DFT results

We ran r2SCAN meta-GGA on TaPt$_{6}$Pb (Amm2) (+1% biaxial strain in the (100) plane) and found that its V/N is 16.6 Å3/atom.
We ran DFT (PBEsol) on NbW$_{4}$Mo$_{2}$ (Cm) and found that its calculated energy gap is 0.00 eV.